First-principles data

[r2SCAN meta-GGA] cesium hexafluorohafnate [P-3m1, no. 164], lattice parameters set to Fr2HfF6 values: total (electronic + ionic) dielectric constant = 9.0
[GLLB-SC] HfMg2N4Zr [P2/m, no. 10], +3.6% isotropic strain within the (010) plane: calculated energy band gap = 2.46 eV
[r2SCAN meta-GGA] As2BeCdRb2 [P-4m2, no. 115]: electron effective mass = 0.24 m0
[SCAN+rVV10] copper cobalt tin selenide [I-42m, no. 121]: highest spin magnetic moment among all atomic sites = 2.175 Bohr magnetons